First-principles data

α-cristobalite SiO2(101) surface with 4.9 single silanol groups/nm², reaction La-O-H* + GaMe3 → La-O-GaMe2* + CH4 (next cycle's ligand exchange; following O-H* + LaCp3 → O-La(C5H5)2* + CpH and then O-La(C5H5)2* + H2O → O-La(C5H5)(OH)* + CpH and then O-La(C5H5)(OH)* + H2O → O-La(OH)2* + CpH; the grafted La is bonded to two O and two OH of the surface), cell area 1.63 nm²
functional: RPBE//r2SCAN+rVV10
remark: r2SCAN+rVV10 missed its lab check on barriers; the starting surface has a lower form
barrier height ΔE‡ referenced to the adsorbed reactant state: 1.07 eV
energy of the activated complex with the isolated reactants taken as zero: 0.80 eV
transition-state energy relative to the adsorbed products: 1.36 eV